tetragonal rutile SnO2 by HSEsol => theoretical band gap 2.25 eV [experiment: band gap 3.47 eV (298 K)]
ScAlO3 (space group R32), under biaxial strain of -0.75% in the (10-10) plane by hybrid DFT (HSE06) (remark: doubtful: the step to a band edge, which was taken from another method's bands, may not hold here) => theoretical band gap 6.29 eV
HfTaO4 (space group Cmmm) by TPSS => theoretical band gap 0.00 eV
SiSn (space group C2/c), +0.5% biaxial strain in the (001) plane by DFT (r2SCAN) => theoretical band gap 0.35 eV
Cu2MnGaSe4 (space group I-4) by PW91 => theoretical band gap 0.00 eV
Cs2PdI6 (space group Fm-3m) by WC => theoretical band gap 0.00 eV
AsTaF8 (space group Cmmm), P = 1.5 GPa by HSE06@PBE => theoretical band gap 4.24 eV
Hf2Hg (space group I4/mmm) by AM05 => theoretical band gap 0.00 eV
MoSeTe (space group P63mc) by DFT (LDA) => theoretical band gap 0.56 eV
MnFeCo3Pt3 (space group P4mm) by DFT-PBE => theoretical band gap 0.00 eV
tetragonal scheelite LuNbO4, P = 5 GPa by HSE06@PBE => theoretical band gap 5.86 eV
elpasolite Cs2LiLaCl6 (space group Fm-3m), P = 4 GPa by HSE06@PBE => theoretical band gap 6.46 eV
HfSSe (space group P3m1), +3% strain applied along the [0001] axis by GW (G0W0 from PBE) => theoretical band gap 1.27 eV
VBr2 (space group P-3m1) by r2SCANh (remark: not the ground state) => theoretical band gap 3.33 eV
GaAlPAs (space group R3m), +1% biaxial strain in the (11-20) plane by WC+SOC => theoretical band gap 1.05 eV
Pb2TiSnO6 (space group P4/mmm) by r2SCAN+rVV10 => theoretical band gap 2.18 eV